Computed values

crystal, symmetry, case, observed, theory, remark, result
C2N2O6S2, C2/c, pressure: 6 GPa, -, HSE06+D3(BJ), -, volume 10.5 Å³/atom
LuScCu2O2Se2, P4mm, "ε_[110] = -4.5%, uniaxial", -, HSE06 hybrid DFT, -, onset of strong absorption (10 per μm) 3.005 eV; reflectance at 589 nm 24.33 %; refractive index at 589 nm 2.946; extinction coefficient at 589 nm 0.000; refractive index at 193 nm 2.893; extinction coefficient at 193 nm 1.422
ordered Cd0.6Zn0.4Se0.8Te0.2, R3m, -, -, GGA-PBEsol, -, energy of formation -0.52 eV/atom
CsO2Cl, Cmcm, -3% biaxial strain in the (100) plane, -, HSE06 hybrid DFT, -, lattice constant a 6.789 Å; lattice constant b 6.701 Å; lattice constant c 8.228 Å; density 3.555 g/cm³; mean distance to the nearest neighbour 1.949 Å; shortest distance from Cs to its first shell of neighbours 3.146 Å
ordered MgS0.5Se0.5, Fmmm, -, -, GGA-PBEsol, -, volume 18.8 Å³/atom
ordered Fr2KI0.5Cl2.5, P-3m1, pressure: 2 GPa, -, GGA-PBEsol, -, volume 36.9 Å³/atom
Ba5Mg, Cmmm, -, -, HSE06 hybrid DFT, without LO-TO splitting, top optical phonon 121 cm-1
CoPtPd2, Pmmm, -, -, MACE-MPA-0 (machine-learned potential), -, lowest optical phonon at the zone centre (negative if imaginary) 94.19 cm⁻¹
MnRhCoGe, F-43m, -, -, PET-OMat-S (machine-learned potential), -, energy of formation -0.32 eV/atom
VW3, Immm, -2.4% isotropic strain within the (010) plane, -, AM05, -, density of states within about 0.2 eV of the Fermi level 0.410 states/eV per atom; mean Fermi velocity 7.162 10⁵ m/s
La2Zr2O7 (lanthanum zirconium oxide), Fd-3m, -, "a = 10.786 Å (pyrochlore, single crystal, X-ray diffraction), density = 6.0941 g/cm³ (pyrochlore, ceramic, theoretical density from XRD cell, X-ray lattice parameter)", HSE06 hybrid DFT, -, lattice constant a 10.78 Å; density 6.063 g/cm³; mean distance to the nearest neighbour 2.163 Å
rhombohedral graphite (carbon), R-3m, -, "C (diamond, Fd-3m): refractive index = 2.4 (293 K)", r2SCAN meta-GGA, -, reflectance at 589 nm 27.28 %; refractive index at 589 nm 2.519; extinction coefficient at 589 nm 1.213; refractive index at 193 nm 0.833; extinction coefficient at 193 nm 0.636
SiH8, I-4m2, pressure: 1 GPa, -, GW (G0W0 from HSE06), -, theoretical smallest direct gap 11.18 eV
2H-strontium nickelate, -, +2.4% isotropic strain within the (11-20) plane, -, GGA-PBEsol, doubtful, hole mass (harmonic mean over directions) 3.409 m_e
Ag2ZnSnS3Te, Cm, "Cm-type order, 67% pairs of dissimilar atoms", -, HSE06 hybrid DFT, doubtful: it includes the strain energy of another functional's geometry, energy relative to the Cm order with 100% unlike pairs 24.85 meV/atom
C4H5F2NO2, P21/c, pressure: 3 GPa, -, HSE06+D3(BJ), doubtful, hole mass (harmonic mean over directions) 7.207 m_e
TiRu2MoN4, P-3m1, -, -, SevenNet-0 (machine-learned potential), -, lowest optical phonon at the zone centre (negative if imaginary) 41.80 cm⁻¹
MoSe3 (molybdenum triselenide), Cmcm, -, -, HSE06 hybrid DFT, doubtful: it includes the strain energy of another functional's geometry, energy of formation 0.03 eV/atom
rock-salt tantalum(IV) carbide, Fm-3m, "ε_[110] = +1.6%, uniaxial", -, BLYP, -, "density of states within about 0.2 eV of the Fermi level 0.338 states/eV per atom; mean Fermi velocity 8.950 10⁵ m/s; energy relative to the unstrained cell 4.226 meV/atom; uniaxial stress, positive in tension 7.328 GPa"
Y2Pt3Pd3, Pmmm, +2% biaxial strain in the (001) plane, -, GGA-PBEsol, -, theoretical band gap 0.00 eV
C2HCl5, Pnma, "ε_[001] = +1.6%, uniaxial", -, rVV10, -, "hole mass (harmonic mean over directions) 3.202 m_e; energy relative to the unstrained cell 0.122 meV/atom; uniaxial stress, positive in tension 0.138 GPa"
MgMnSi, P4/nmm, -, -, HSE06 hybrid DFT, doubtful, elastic constant C44 40.95 GPa; Poisson's ratio (Hill average) 0.218; longitudinal speed of sound in a polycrystal 5.996 km/s; transverse speed of sound in a polycrystal 3.602 km/s; elastic Debye temperature 452.8 K
PtCuGaAl, F-43m, -, -, mBEEF, -, volume 13.5 Å³/atom
SnGeSSe3, P21/m, +3% biaxial strain in the (100) plane, -, rev-vdW-DF2, doubtful: it relaxed to a cell whose proportions differ from the given one's by over 8%, theoretical band gap 0.00 eV